formula, space group, case, functional, result
ZrGe3O8, Cmmm, -, DFT-LDA, mean atomic volume 10 Å3/atom
intermetallic TiAl, P-6m2, biaxially strained by -0.8% in the (11-20) plane, EAM (force field), frequency of the lowest Γ-point optical mode (negative values denote imaginary frequencies) 94.25 cm⁻¹